Simulation summary

- Si dangling bond (backed by three Si) with added F near the interface of nitrided SiO2 on Si(001), 1.4 Å from interface 1 on the Si side: hybrid DFT (HSE06) (remark: one site in one model; the site was built around H, so may be tight; a lower structure may be missing; not checked against measurements) fluorine binding energy (positive when bound, relative to the free atom) for a charge-conserving reaction at q = 0 5.60 eV, Eb vs. free F atom (EF = EV of Si, positive if bound) 5.60 eV, energy gained on binding a free fluorine atom when the Fermi level lies at silicon mid-gap 5.60 eV, E_bind (isolated F atom reference, EF = E_CBM(Si), > 0 if bound) 5.29 eV
- unsupported 6-cation-layer ZrO2 (001) slab cleaved from the tetragonal P42/nmc phase, planes indexed using lattice constants 3.6, 3.6, 5.2 Å, after adsorption of 1 NH3 on each face of the 26 Å² cell: r2SCAN+rVV10 (remark: not checked against measurements; the film left that phase as it relaxed, and what it became depends on the search; sensitive to the arrangement of H) effective coordination number in cation layer 1, counted from the surface with the higher vacuum level 6.1, effective coordination number in cation layer 2, counted from the surface with the higher vacuum level 6.5, effective coordination number in cation layer 3, counted from the surface with the higher vacuum level 6.7, effective coordination number in cation layer 4, counted from the surface with the higher vacuum level 6.7, effective coordination number in cation layer 5, counted from the surface with the higher vacuum level 6.6, effective coordination number in cation layer 6, counted from the surface with the higher vacuum level 5.9
- 5-layer stack of MoS2 in AbA CaC AbA BcB CbC stacking, stacking listed bottom to top, anions in uppercase: HSE06 on r2SCAN+rVV10 geometries (remark: not checked against measurements) theoretical electronic band gap 1.48 eV
- Ni(CH3CH(CH3)NCHCHNC(CH3)CH3)(iPr-dad) adsorbed on Ni/Si-terminated NiSi(111), iPr-dad: 1,4-diisopropyl-1,4-diazabutadiene: RPBE//rev-vdW-DF2 (remark: the same calculation in rev-vdW-DF2 missed its lab check) energy of formation from Ni(s), CH4(g), NH3(g) and H2(g) 18.69 eV
- substrate-free Hf0.5Zr0.5O2 film 6 cation layers thick, cut parallel to the (010) plane of the antipolar Pbca crystal, indexed on a 10.0 × 5.2 × 5.1 Å cell, Hf and Zr in alternate planes, in-plane lattice relaxed, with areas as cut, bare: r2SCAN+rVV10 (remark: not checked against measurements) lower principal in-plane strain from the bulk's lattice (positive if tensile) 0.11 %, higher principal in-plane strain from the bulk's lattice (positive if tensile) 1.16 %, energy gained by relaxing the in-plane lattice 4.7 meV per cation
- amorphous In-Ga-Zn oxide (In:Ga:Zn = 1:3:6), O atom (of a hydroxyl; neighbours Zn at 1.97 Å (which has 4 O), Zn at 2.18 Å (4 O), In at 2.20 Å (6 O); H at 0.974 Å; 0.97 Å from the defect) at interstitial H (charge -1; as a hydroxyl; nearest metals Zn at 2.5 Å, Zn at 2.6 Å, In at 2.7 Å, Ga at 3.0 Å and Zn at 3.0 Å): HSE06 on r2SCAN geometries (remark: such values missed their lab check; a learned potential made the glass; it may ionize in a larger cell; metals trap two of the electrons, and in HSE06 such forms are almost never as stable as charge +1; includes a lasting rearrangement of the glass) NQCC C_Q for ¹⁷O -6.25 MHz, electric field gradient asymmetry parameter 0.75
- Si (elemental silicon) [Fd-3m], Sn dopant on the Si lattice site at the Shockley partial with 30° between its line and Burgers vector, Burgers vector 1/6⟨112⟩, line along ⟨110⟩, glide plane (111), core structure: glide set, with its core atoms paired along the line, one defect per 15.4 Å of line: HSE06 on r2SCAN geometries (remark: the same calculation in r2SCAN missed its lab check) Eb to the dislocation (q = 0, Eb > 0 attractive) 0.33 eV
- OH-terminated amorphous HfO2 (6.7 OH nm⁻²), reaction [C2H3O2]* + HfCp2Cl2 → Cl* + [C2H3O2]Hf(C5H5)2Cl* (HfCp2Cl2 = dichlorobis(cyclopentadienyl)hafnium) at a full inhibitor layer of acetic acid (bound by AcOH + OH* → C2H3O2* + H2O; 6.7 per nm²), 1.19 nm² supercell, gas pressure 10 Pa: transition-state theory on optB88-vdW//r2SCAN+rVV10 (remark: not checked against measurements; a higher saddle may lie on the way; an unconfirmed saddle; one patch of a glass that a learned potential made; with estimated vibrations) Arrhenius activation energy referenced to the adsorbed state at 250 °C 1.34 eV, log10 of the rate constant from the adsorbed state in s⁻¹ at 250 °C -1.2, base-10 logarithm of the per-site forward rate in s⁻¹ at 250 °C, assuming no reverse reaction -4.9
- a-InGaZnO4 obtained at a quenching rate of 3 K ps⁻¹, O atom (bonded to 1 In, 1 Ga and 2 Zn; 3.11 Å from the defect) at interstitial H (charge -1; as a hydroxyl; nearest metals Ga at 2.4 Å, In at 2.6 Å, Ga at 2.7 Å, Ga at 2.9 Å and Zn at 3.1 Å): DFT (r2SCAN) (remark: not checked against measurements; a learned potential made the glass; metals trap two of the electrons, and in HSE06 such forms are almost never as stable as charge +1; without the cell's charged background, about 0.2 eV higher per unit of positive charge; with the core hole its sign may differ) initial-state O 1s core-level binding energy shift relative to the O average in the defect-free film 0.42 eV, initial-state oxygen 1s core-electron binding energy minus that of the same atom without the defect 0.12 eV
- Sr-substituted polar orthorhombic HfO2 with Sr on 3.12% of cation sites and 1.56% of the O sites vacant to compensate it, in-plane cell vectors of the polar phase's (111) plane scaled by +3% biaxial strain, own orientation of lowest energy, one special quasi-random Hf31SrO63 cell: DFT (r2SCAN) (remark: not checked against measurements) pseudocubic short-axis length 5.099 angstrom, intermediate pseudocubic lattice parameter 5.129 angstrom, largest pseudocubic lattice parameter 5.341 angstrom
- an O vacancy with added F near the interface of SiO2 on the polar faces of 4H-SiC, 0.9 Å into the amorphous SiO2 from interface 1, the Si face, (0001), of 4H-SiC against SiO2: hybrid DFT (HSE06) (remark: one site in one model; the passivant doesn't stay bonded at the defect; not checked against measurements) BE w.r.t. free F atom (positive = bound, EF at 4H-SiC CB edge) 4.26 eV
- adsorbed TMA on the clean NiAl (110) facet, not dissociated, surface concentration 1.08E14 cm-2: r2SCAN+rVV10 E_def(surface) 0.19 eV, ΔE_def of the adsorbate 1.48 eV, interaction energy of the strained adsorbate and surface in the distortion/interaction analysis -2.73 eV, change in nonlocal dispersion energy on adsorption -0.42 eV
- a shorted capacitor of tetragonal (P4mm) BaTiO3 (001) between O-ended RuO2(110) electrodes, 11 cation planes thick, ending in TiO2, rutile RuO2 strained to fit the film, abrupt single-domain model: spin-polarized r2SCAN+rVV10 on geometries relaxed without spin (remark: the same calculation in HSE06 missed its lab check; sensitive to spin) φBn at the interface where P points from the electrode into the film 0.90 eV, n-type Schottky barrier with polarisation pointing towards the interface 0.87 eV, φBp at the interface where P points from the electrode into the film 1.28 eV, hole barrier height for polarization directed toward the interface 1.32 eV
- Pca2₁ ZrO2 with Ce on 12.5% of cation sites, the dopants filling neighbouring cation planes one after another along b, unstressed Zr28Ce4O64 supercell, single-domain, long axis labelled 1, positive 3 along the polarization relative to the fluorite parent phase: DFT (LDA) (remark: not checked against measurements) piezoelectric strain coefficient d33 -4.4 pm/V, piezoelectric strain coefficient d31 1.4 pm/V, piezoelectric strain coefficient d32 -2.2 pm/V, piezoelectric strain coefficient d15 -0.6 pm/V, piezoelectric strain coefficient d24 10.4 pm/V, substrate-clamped piezoelectric response d33,f along c -4.74 pm/V
- wurtzite AlN [P63mc], Si on N's site, net spin 1 μB at charge +4 and 2 μB at charge +3: HISS (remark: it has rearranged away from the named sites; one charge is never the lowest (negative U); an unsure charge correction; one vibration describes it poorly; from an extrapolated curve; such barriers missed their lab check, and real ones can be far lower) classical hole capture barrier at charge +3 from the configuration coordinate diagram 0.01 eV
- aqueous cleavage of the Si-O bond of Si(CH2Cl)(OH)2-OSiH3 (a cluster model of a low-k film or a silane's monolayer) by HF with H3O⁺, 3 extra explicit H2O, [preassociated etchant] = 1 M, associative mechanism: LC-ωPBE-D3(BJ)/SMD//B3LYP-D4 (remark: this method missed its lab check; the change with temperature is unreliable) lg(k/s⁻¹) per bond from Eyring theory at 80 °C and c(preassociated etchant) = 1 mol/L 0.3